Computed values

HSE12s run on Mo₄AgGeC₂ (P-6m2) finished: calculated band gap = 0.00 eV
TASK run on KInBr₃ (R3) finished: calculated band gap = 2.60 eV
HISS run on SrAg₄Zn (P-6m2), +1% equibiaxial strain in (0001) finished: calculated band gap = 0.00 eV
HSE06 run on MgY₂Ni₄Si₃ (P-4m2) finished: calculated band gap = 0.00 eV
HSE06 run on MgSn2Se3 (Immm) finished: calculated band gap = 0.44 eV
evGW@r2SCAN run on Ag₂TlNbO₄ (I-42m), constrained to the Na₂TlNbO₄ lattice finished: calculated band gap = 3.67 eV
r²SCAN run on PbS₂ (P4/nmm), constrained to the NpS₂ lattice finished: calculated band gap = 0.00 eV
HSE06+D3(BJ) run on α-Bi₂SeO₅, +4.5% equibiaxial strain in (010) finished: calculated band gap = 4.29 eV